Computed values

With r2SCAN+rVV10, we obtain for chalcopyrite silver indium telluride a contribution of {001} to the surface area of the equilibrium crystal shape (ECS) of 0.0 %.